Simulation summary

* CoSi$_{2}$ (Fm$\bar{3}$m, no. 225), cleavage along a (111) plane doped with Pd at Co sites, fluorite lattice, Pd sheet at 2.05 per nm² = 1 per 4 2D primitive cells, neutral cell, interplanar spacing at the cut 1.53 Å, Si termination on both cleaved faces: r²SCAN (remark: not checked against measurements) change in relaxed cleavage energy per palladium atom (energy of segregation from the crystal to the cleaved surface, negative means embrittlement) -0.67 eV, relative change in relaxed work of separation with respect to the pure crystal -6.5 %, relaxed work of separation W$_{sep}$ (both surfaces combined) 3.14 J/m^2
* Rh (Fm-3m), cleavage through a sheet of Pd on Rh sites in the (111) plane, 4.0 Pd per nm² or 1 per 4 primitive cells of the plane, neutral cell, cut between atomic planes 2.19 Å apart: r2SCAN+rVV10 on r2SCAN geometries (remark: the same calculation in r2SCAN missed its lab check; r2SCAN probably overstates the clean faces' magnetism) change in relaxed cleavage energy per palladium atom (energy of segregation from the crystal to the cleaved surface, negative means embrittlement) -0.47 eV, relative change in relaxed work of separation with respect to the pure crystal -5.7 %